DFT results

| crystal | space group | theory | volume per atom [Å3/atom] |
|---|---|---|---|
| TaNbW2 | Immm | r2SCAN | 17 |